crystal  case  method  remark  result
β-Mo<sub>2</sub>N, clean (001) surface  ordered monolayer of the carboxylic acid C19H38O2 (R-COOH → RCOO* + ½ H2, R = octadecyl), 5.54 molecules/nm², 1 per cell  optB88-vdW on rev-vdW-DF2 geometries  not checked against measurements; r2SCAN+rVV10's magnetism here may be an artefact; the uncoated surface has a lower, rebuilt form  energy of reaction per attached molecule starting from the unfunctionalised substrate and the gas (negative if downhill) -4.56 eV
short-circuited TiN(111)/Hf<sub>0.5</sub>Zr<sub>0.5</sub>O<sub>2</sub>(001)/TiN(111) capacitor with a polar Pca2_1 film and Ti-terminated electrodes  8 cation planes thick, ordered alloy, rock-salt TiN strained to fit the film, abrupt single-domain model, polarization counted from cubic fluorite, with W in place of the metal of the electrode's first plane at its top interface, at the bottom electrode  TASK on r²SCAN+rVV10 geometries  the same calculation in r2SCAN+rVV10 missed its lab check; includes any change in the interface's bonding  Δφ<sub>Bn</sub> on switching P from pointing toward the electrode to pointing away from it 0.71 eV